Computed values

Calculations on monoclinic Al2 Ga2 In1 N5 (#8) with r2SCAN yield an electron effective mass of 0.22 mₑ.
Calculations on tetragonal Ag2 Ga1 Sc1 (#123) with HSE12 (remark: without LO-TO splitting) yield a highest Γ-point phonon frequency of 216 cm-1.
Calculations on cubic Ag4 Ca1 Pd1 (#216) with LDA yield a formation energy per atom of -0.19 eV per atom.
Calculations on orthorhombic Al2 Si1 Ti1 (#63) with LDA (VWN) yield a mean density of states in a window of roughly ±0.2 eV centred on E_F of 0.321 states/eV per atom.
With OFR2, we obtain for TiRu3RhAl3 (Amm2) a volume per atom of 13.4 Å^3/atom.
Calculations on rhombohedral gallia (#160) with HSE06+BSE yield a refractive index n at 589 nm with electron-hole interaction of 2.060. Experiment gives Ga2O3 (β, C2/m) a refractive index of 1.95 (at 800 nm, approximate, anisotropy very small).
With WC, we obtain for tetragonal Al3 Co1 Ni1 Ru1 (#99) (remark: doubtful: it includes the strain energy of another functional's geometry) a formation energy per atom of -0.64 eV per atom.
With PET-MAD-S 1.6 (machine-learned potential), we obtain for rhombohedral Ge3 Pb2 (#166) (remark: doubtful: it relaxed to a cell whose proportions differ from the given one's by over 8%) a volume per atom of 29.8 Å^3/atom.
Calculations on rhombohedral As1 B4 N1 P2 (#160) with mBJ yield a hole effective mass (harmonic mean over directions) of 0.335 mₑ.
With r2SCAN, we obtain for scrutinyite-type tin(IV) oxide (+1.8% shear deformation between [010] and [100]) a static relative permittivity of 11.7. In the lab, unstrained SnO2 (P42/mnm) shows a static permittivity of 13 (298 K).
Calculations on Ba3As5PN8O6 (P1) with SevenNet-0 (machine-learned potential) yield an isotropic aggregate V_S of 2.443 km/s and a Debye temperature from elastic constants of 326.4 K.
With r2SCAN, we obtain for tetragonal C1 Mn2 (#140) (in the unit cell of Mn2B) an average nearest-neighbor distance ⟨d_NN⟩ of 2.092 Å and a mean distance d_avg of the 10 nearest atoms from the C site of 2.103 Å.
Calculations on monoclinic Si4 Ta4 Ti3 Zr1 (#12) with r2SCAN yield a volume per atom of 16.1 Å^3/atom.
Calculations on tetragonal Al1 Sn1 Ti2 (#119) with optPBE-vdW yield a lowest zone-centre optic mode frequency (negative when imaginary) of 134.7 cm-1.
With HSE06, we obtain for orthorhombic Ag1 Sr2 (#58) (pressure: 4 GPa) a computed band gap E_g of 0.00 eV.
Calculations on monoclinic C1 Ge1 Si1 Sn1 (#9) with HSE06 yield a computed minimum direct band gap of 0.472 eV.
Calculations on tetragonal Bi3 Cu1 Hf2 (#115) with PET-OMat-S (machine-learned potential) yield a K_0 of 80 GPa.
Calculations on tetragonal Ag8 Al1 (#139) ((110) plane strained biaxially by -3%) with HISS yield a computed band gap E_g of 0.00 eV.
Calculations on MgAg2SnS4 (I-4) with PBEsol (remark: doubtful) yield an average high-frequency dielectric constant of 7.494 and an orientationally averaged refractive index in the long-wavelength limit of 2.737.
With PBEsol, we obtain for monoclinic Ag2 As1 K2 P1 Rb2 (#6) an isotropic aggregate V_S of 1.652 km/s and a Debye temperature from elastic constants of 177.4 K.
With r2SCAN, we obtain for monoclinic Be1 Cd1 Se2 (#8) a computed band gap E_g of 2.03 eV.
With HISS+SOC, we obtain for Cd2Zr3O8 (C2/m) (-2.4% uniaxial strain along [001], other dimensions held) a computed minimum direct band gap of 6.007 eV.
With PBEsol+DMFT, we obtain for cubic Co1 Fe1 Si1 Ti1 (#216) ((001) plane strained biaxially by -0.75%) a largest persistent d-electron local moment in the paramagnet of 0.496 μ_B, a largest instantaneous d-shell magnetic moment of 1.686 μ_B and a m*/m_band of 1.754.
With optB88-vdW, we obtain for trigonal Hf1 Se2 Te2 Ti1 (#164) a formation energy per atom of -1.04 eV per atom.